Q: What does r²SCAN-D4//ωB97X-D3(BJ) give for gaseous IrO(acac)(cod) (acac: acetylacetonate, cod: 1,5-cyclooctadiene) (remark: strong spin-orbit coupling is left out)?
A: The singlet–triplet gap (ES − ET) is 44.8 kJ mol⁻¹.